rev-vdW-DF2 gives the elementary step CH2CH* + * → CH2C* + H* on Ru(10-11) (remark: not checked against measurements) a reaction energy (each species adsorbed separately) of -0.63 eV.